Crystal	Space group	System	expt.	Method	Remark	Theoretical band gap [eV]
ZrMoN2	P-6m2	+0.5% biaxial strain in the (0001) plane	-	vdW-DF-cx	-	0.00
CdMnSe2	No. 156	-	-	DFT (LDA)	doubtful: the gap is so narrow that the bands may be crossed or inverted	0.10
SrPbTi2O6	No. 123	(001) biaxial strain, ε∥ = -3%, ε⊥ = 0	Pb0.5Sr0.5TiO3 (alloy): optical gap 3.55 eV (film)	DFT (LDA)	-	1.75
Cr2SeTe	No. 38	(100)-plane biaxial strain: -2.25%	-	DFT-r2SCAN	-	0.00